Computed values

| crystal | space group | case | theory | remark | result |
|---|---|---|---|---|---|
| splitting of chemisorbed AlCl2I into adsorbed AlCl2 and an iodine adatom on Al-terminated NiAl(100) | - | - | harmonic transition-state theory on rev-vdW-DF2 | this method missed its lab check on barriers | log₁₀ of the forward rate constant kf (s⁻¹) at 200 °C 11.0; log₁₀ of the forward rate constant kf (s⁻¹) at 300 °C 11.3; log₁₀ of the forward rate constant kf (s⁻¹) at 400 °C 11.5; log10 of the site-normalized backward rate constant in s⁻¹ at unit coverages, 300 °C 9.8; log10 of the probability of reaction per surface impingement from the gas at 300 °C 0.0 |
| aqueous complexation reaction [Ga(H2O)6]³⁺ + C5H10NO2S⁻ = [Ga(C5H10NO2S)(H2O)4]²⁺ + 2 H2O | - | ligand, in any protonation state: L-methioninate | PBE0-D3(BJ)/SMD//B3LYP-D4 with no outer waters | the same calculation in ωB97M-V/SMD missed its lab check; the method's mean absolute error on like measurements is 10.0 log units | log K for binding at 25 °C 23.8 |
| splitting of surface-bound SiHCl3 into adsorbed SiCl3 and one hydrogen adatom on the silicon-terminated (110) face of Mo3Si precovered with 8.9 carbon atoms per square nanometer | - | A = 1.35 nm² | harmonic transition-state theory on RPBE//rev-vdW-DF2 | the surface itself rearranges; may include a further rebuilding of the surface; any barrier to entering the layer is left out | log10 of the probability of reaction per impinging gas molecule at 300 °C, provided the layer does not block it -12.0 |
| homogeneous gas-phase protolytic reaction between Ta(OH)I4 and H2O producing Ta(OH)2I3 and HI | - | - | PW6B95-D3(BJ)//ωB97X-D3(BJ) | the same calculation in ωB97M-V missed its lab check on transition metals' reaction enthalpies | enthalpy of reaction at 298 K -19.0 kJ/mol |
| Si-O bond-breaking step in the wet etch of SiF3-OSn(OH)3 (cluster model of Sn silicate) by aqueous F⁻ | - | 1 M etchant, 3 more waters treated explicitly, associative channel | ωB97M-V/SMD//B3LYP-D4 | this method missed its lab check; includes the metal's uptake of water; the metal may hold too few waters; forms with a further bridge, which can be much lower, were left out | electronic energy of INT3 (adduct) relative to the separated reactants -168.2 kJ/mol; relative electronic energy of the H-transfer transition state TS4 (separated reactants as zero) -163.7 kJ/mol; electronic energy change from the separate reactants to the fourth intermediate (adduct) -168.5 kJ/mol; Eel(TS5, Si–O cleavage) − Eel(separated reactants) -138.2 kJ/mol; ΔEel(separated reactants → product complex) -146.6 kJ/mol |
| bare Ru(0001) | - | band of the antisymmetric C-H stretch of CH3 bonded to Ru and Si (2 modes per cell) at the reacting site before the step SiMe3* → SiMe2* + Me* (earlier: SiMe3(NMe2) dissociates at its bond to NMe2), 1.0 nm² cell | rev-vdW-DF2 | such values missed their lab check in r2SCAN+rVV10 | intensity-weighted centroid of the harmonic frequencies 3013 1/cm |
| GaP | F-43m | P primary knock-on atom (PKA), 4-fold coordinated by Ga, 144 atoms in the cell, 0 K, knock-on direction ≈3° from [111] and 68° from an outward bond vector, Ga atom 4.0 Å ahead and 2.0 Å off that line, one run with recoil energy 11.9 eV | DFT-r2SCAN | not checked against measurements | total formation energy of the relaxed residual defects 3.68 eV |
| gas-phase ligand-exchange reaction W(CH3)6 + AlH3 → WH(CH3)5 + AlH2(CH3) | - | - | transition-state theory with Eckart tunneling on ωB97M-V//ωB97X-D3(BJ) (ωB97X-V for some structures) | not checked against measurements; overstated, as the saddle lies below the reactants | log10 k_HPL at 100 °C (k in cm³/molecule/s) -11.3; log10 k_HPL at 200 °C (k in cm³/molecule/s) -11.7; log10 k_HPL at 300 °C (k in cm³/molecule/s) -12.0; log10 k_HPL at 400 °C (k in cm³/molecule/s) -12.2 |
| gas-phase ligand-exchange reaction WHCl5 + BH3 → WH2Cl4 + BH2Cl | - | - | ωB97X-D3(BJ) | - | ΔS of reaction at 1 bar and 298 K 14.8 J/(mol K); ZPE correction to ΔH_rxn 3.1 kJ/mol |
| layered hexagonal (held flat) ZnO with Li on 16.7% of the cation sites and Al on 16.7% of the cation sites | - | stress-free, one quasi-random Zn32Li8Al8O48 cell | r2SCAN+rVV10 | - | effective coordination number of O 4.2; mean bond length at O sites 1.970 Å |
| CH3O–H bond-breaking step CH3OH* → CH3O* + H* on Al-terminated D023-ZrAl3(110) | - | - | optB88-vdW//rev-vdW-DF2 | the same calculation in rev-vdW-DF2 missed its lab check | transition-state energy relative to the adsorbed reactant 0.41 eV; transition-state energy relative to the gas-phase reactant -0.40 eV |
| monoclinic ZrO2 | P21/c | C on O's site next to Sr on Zr's site, in its lowest form at each charge | DFT-HSE06 | the supercell may bias an open shell's anisotropy; not checked against measurements | ΔE_form at ε_vol = -1.5% (hydrostatic), q = -1, EF at VBM 311 meV; ΔE_form at ε_vol = +1.5% (hydrostatic), q = -1, EF at VBM -296 meV; formation energy at -2% (001) biaxial strain relative to the unstrained crystal, charge state -1, Fermi level at the valence band maximum 796 meV; formation energy at +2% (001) biaxial strain relative to the unstrained crystal, charge state -1, Fermi level at the valence band maximum -780 meV; ΔEf (q = -1, EF = E_VBM) at -1% strain under uniaxial stress along [100] 180 meV; ΔEf (q = -1, EF = E_VBM) at +1% strain under uniaxial stress along [100] -188 meV |
| Ir(111) slab with a p(2×2) array of O adatoms in threefold fcc positions (¼ monolayer) | - | C atom (bonded to 3 H and Al; one of 2 alike) of intact adsorbed AlMe2(OiPr), surface coverage 0.98 nm⁻² | r2SCAN ΔSCF on r2SCAN+rVV10 geometries | not checked against measurements; at best metastable, as a reacted form is lower | initial-state part of the C 1s shift (relative to C bonded to 3 H and Al in gaseous AlMe2(OiPr), after adding the adsorbate-free surface's work function) 0.16 eV |
| a 6-atom Co cluster on α-cristobalite SiO2(101) with 4.9 NH2 per nm² | - | lowest form found, unreacted with the surface | DFT-PBEsol | the same calculation in r2SCAN+rVV10 missed its lab check; may include a change of the surface itself; rests on an intact structure that is metastable against reacting with the surface; the surface is metastable, as it has a lower form | fragmentation energy, N → 4 + 2 atoms, both fragments adsorbed 3.73 eV |
| amorphous-phase GeSe2 | - | one H2O molecule | transition-state theory on PBE0-D3(BJ) on r2SCAN+rVV10 geometries | not checked against measurements; a learned potential made the glass; uncertain by an order of magnitude or more; a real film may be far more permeable; in some cells a lower path may be missing, or the top is approximate, as no saddle converged, or one of the path's saddles is unconfirmed, so the barrier may be too low | 5-cell median of log₁₀ permeability at 200 °C in the dilute limit, with permeability in mol·m/(m²·s·Pa) -15.4; 5-cell median of log₁₀ permeability at 400 °C in the dilute limit, with permeability in mol·m/(m²·s·Pa) -15.2 |
| O vacancy with 2 N in place of 2 O beside it near the interface of monoclinic HfO2(001) on amorphous SiO2 | - | m-HfO2 side of interface 1, defect-interface separation 0.2 Å | DFT-r2SCAN | one site in one model; involves a charge at which two N have bonded as N2 or its anion; the defect moves or rebonds away from this site; includes a wider rearrangement of the stack; its depth differs with its charge; the same calculation in HSE06 missed its lab check | ε(+6/+2) − E_VBM (monoclinic HfO2) 1.44 eV |
| wurtzite GaN | P6_3mc | B-N pair (B_Ga–N_i), charge 0, Cs symmetry, local vibrational mode: the 3rd highest of 10 | PBEsol at r2SCAN's lattice | - | ω_harm 786 1/cm |
| Zn at the Ta-terminated Cu(111)/B1-TaN(111) coincidence interface | - | 0.72 nm² of interface per solute atom, surface cell ratio 13:9, relative rotation 13.9°, residual TaN strain -2.3% / -2.3% | RPBE | the same calculation in r2SCAN missed its lab check; an idealized interface, with no sites tried inside the TaN; the partner has distorted; the conductor would break within itself first | change in Griffith work of interfacial separation per solute atom (Rice-Wang, negative if embrittling), solute on the TaN fracture surface -0.25 eV |
| rutile SnO2 | P42/mnm | Cr on Sn's site, charge +1, spin 1/2, about D2h symmetry, nucleus: O with 1 Cr at 1.89 Å and 2 Sn at 2.15 Å, 1.89 Å from the atom with the most spin, mean of 2 alike | r2SCAN on HSE06 geometries | the ground state is unsure; in a test radical the isotropic part was over 25% off the all-electron value | isotropic hyperfine interaction with the oxygen-17 nucleus 3.94 MHz; anisotropic ¹⁷O hyperfine coupling constant b (A∥ = a + 2b) 3.48 MHz |
| otherwise clean InP(110) | - | reaction H* + H* → H2(g) (recombinative desorption) at two bonded surface atoms (In-H and P-H), 1.47 nm² cell | transition-state theory on rev-vdW-DF2//r2SCAN+rVV10 | r2SCAN+rVV10 missed its lab check on barriers; a higher saddle may lie on the way | log10 of the rate constant in s⁻¹ at 400 °C 1.9; log10 of the rate constant in s⁻¹ at 550 °C 4.0; log10 of the rate constant in s⁻¹ at 700 °C 5.4 |
| Si(100)(2×1) with two F atoms per dimer (one on each Si) | - | etch step (*Si)2(*SiF)Si• + SF4(g) → (*Si)2(*SiF)SiF + SF3(g) (the dangling bond taking F from SF4), in-plane cell area of 1.18 nm² | transition-state theory on HSE06-D3(BJ)//r2SCAN+rVV10 | this method missed its lab check on barriers; semilocal DFT tends to lower or remove radicals' barriers | log₁₀ of the barrier-crossing rate (s⁻¹ per free site) from the gas phase at 25 °C and 1 Torr 0.3; log₁₀ of the barrier-crossing rate (s⁻¹ per free site) from the gas phase at 250 °C and 1 Torr 1.1; log₁₀ of the barrier-crossing rate (s⁻¹ per free site) from the gas phase at 600 °C and 1 Torr 1.8; log₁₀ of the surface reaction rate constant k (s⁻¹) from the adsorbed state at 25 °C 8.4; log₁₀ of the surface reaction rate constant k (s⁻¹) from the adsorbed state at 250 °C 10.6; log₁₀ of the surface reaction rate constant k (s⁻¹) from the adsorbed state at 600 °C 11.8 |
| gaseous MoCl5 in the saturated vapor over solid Mo2Cl10 | - | molecular crystal in the P21/c structure, primitive cell of 4 formula units | r2SCAN-D4//rev-vdW-DF2 | the same calculation in rev-vdW-DF2 missed its lab check on differences between like compounds; melting and decomposition are ignored; the crystal's vibrations may need more k-points; the crystal's electronic state is unsure | amount fraction at the temperature at which the equilibrium vapour pressure is 1 Torr 1 |
| hydroxylated HfO2(-111) of the monoclinic phase, with 2.3 terminal and 2.3 bridging OH groups per nm² | - | reaction O-H* + O-SiH(NMe2)2* → (O)2SiH(NMe2)* + HNMe2 (later ligand exchange; following O-H* + SiH(NMe2)3 → O-SiH(NMe2)2* + HNMe2; the grafted Si is bonded to one O of the surface), simulation cell of area 1.31 nm² | r2SCAN+rVV10 | this method missed its lab check on barriers; a higher saddle may lie on the way; other bonds change too | reaction barrier 0.96 eV |
| a-HfO2 on a-In2O3 | - | O atom (bonded to 1 N at 1.31 Å and 2 In at 2.26 to 2.34 Å; bonded to the added N; 1.7 Å into the amorphous In2O3 from the interface) at an O vacancy with 2 N in place of 2 O beside it (charge +5; spin moment 1 μB; 0.7 Å into the amorphous In2O3 from the interface) in a stack | HSE06 ΔSCF | atoms' shifts narrowly missed their lab check; one small model of the interface; the mean of any spin-split line; includes a wider rearrangement of the stack; an unsure alignment; atoms move off their sites; the defect has rebonded away from its first site | ΔBE (O 1s, same atom, with defect minus without) 1.89 eV |
| a Ga vacancy near the interface of SiO2 on the polar faces of GaN | - | 3.9 Å into the GaN from interface 2, the N face, (000-1), of GaN against SiO2, at a site bonded to 4 N | DFT-HSE06 | one site in one model; the defect moves or rebonds away from this site; not converged with the cell's size; this method missed its lab check | spacing of the (q/q−1) and (q+1/q) charge transition levels, U_eff = ε(q/q−1) − ε(q+1/q), at q = +1 -0.64 eV |
| Al(CH3CH(CH2)CH3)3 adsorbed on Al-terminated RuAl(100) precovered with 22.3 Ru per nm² | - | A = 1.61 nm² | r2SCAN+rVV10//rev-vdW-DF2 | the same calculation in rev-vdW-DF2 missed its lab check on clean surfaces; a bond is so stretched that an adsorbate may be little more than its pieces; may include the slab's own magnetism; an adsorbed state may be short-lived; it may split as it lands; the search may have missed a lower arrangement of the layer | ΔE_ads (negative for stable adsorption) -4.34 eV; weakening of adsorption relative to the clean surface (positive if weaker) -2.52 eV |
| an extra Ni atom in porous organosilicate glass (SiCOH) with two methyl groups to three Si | - | charge +1, mean over cells | HSE06 on r2SCAN geometries | not checked against measurements; the glass is a bond-switching model | effective migration barrier over 10 Å, measured from the lowest site 0.94 eV |
| P on N's site beside a vacancy of N in free-standing monolayer h-BN | - | - | dielectric-dependent range-separated hybrid r2SCAN | such values missed their lab check | charge-state transition level (0/+) referenced to the VBM 2.89 eV; ε(+1/0) − E_vac -4.95 eV; charge-state transition level (-/0) referenced to the VBM 5.31 eV; ε(0/-1) − E_vac -2.54 eV |
| gaseous NbF5(PMe3) | - | name: pentafluoro(trimethylphosphine)niobium | binary-encounter-Bethe (BEB) theory on G0W0 levels//ωB97X-D3(BJ) | not checked against measurements | Maxwellian electron-impact ionization rate coefficient at Te = 2 eV 1.9e-16 m³/s; Maxwellian electron-impact ionization rate coefficient at Te = 3 eV 2.1e-15 m³/s; Maxwellian electron-impact ionization rate coefficient at Te = 5 eV 1.8e-14 m³/s; Maxwellian electron-impact ionization rate coefficient at Te = 10 eV 1.2e-13 m³/s |
| CuInP2S6-type CuYP2S6 monolayer | - | in a form with the mobile ion in the middle plane, moved towards the phosphorus, on the polar form's lattice | DFT (LDA) | not checked against measurements | ΔE relative to the polar state 110.19 meV per 10-atom cell |
| surface reaction HCHO_ads → CH2_ads + O_ads on Mo(110) with 8.9 × 10¹⁴ cm⁻² of preadsorbed Cl | - | A = 1.12 nm² | rev-vdW-DF2 | this method missed its lab check on clean surfaces' barriers; the layer rearranges into a higher form than its reference, and a lower one may exist; any barrier to entering the layer is left out | transition-state energy relative to the gas-phase reactant -0.16 eV |
| near-interface trivalent silicon (two Si back bonds, one O back bond), Al2O3/SiO2 bilayer on Si(001) | - | 0.5 Å into the Si from interface 1, the upper (001) face of Si against SiO2, total charge 0, reaction: Si• + H2 → Si-H + H | LC-ωPBE | one path at one site in one model; the released atom ends up bonded, not free; the same calculation in HSE06 missed its lab check | initial-state energy on the reaction path, measured from the bare neutral dangling bond and isolated H2 0.24 eV; TS energy referenced to the separated reactants, neutral dangling bond and gas-phase H2 1.08 eV; FS energy referenced to the separated reactants, neutral dangling bond and gas-phase H2 0.40 eV |